Calculated properties

We ran r2SCAN ΔSCF on r2SCAN+rVV10 geometries on a surface Mo atom (bonded to H and 10 Mo, and to C and Ru of the adsorbate; 0.1 Å above the adsorbate-free surface's top heavy atom) beside intact adsorbed (benzene)(1,3-cyclohexadiene)ruthenium on bare Mo(110) (coverage 0.89 per nm²) (remark: its lab check passed, but had no case like this; partly dissociated, with a bond stretched by over 18%) and found that its Mo 3d5/2 binding energy (referenced to the Fermi level, calibrated to one measured line) is 227.79 eV, its ΔEB(Mo 3d5/2) relative to the substrate line is -0.11 eV, its Mo 3d5/2 initial-state shift vs. the substrate line is 0.03 eV and its core-hole screening contribution to the Mo 3d5/2 BE shift relative to the substrate signal is -0.14 eV.